{"compound": "ZrPtSi", "space_group": "F-43m", "system": "V substituting for Zr, 1 in 8", "method": "DFT (PBE)", "total magnetization of the cell [μB]": 1, "largest local magnetic moment (spin contribution) [μB]": 1.178}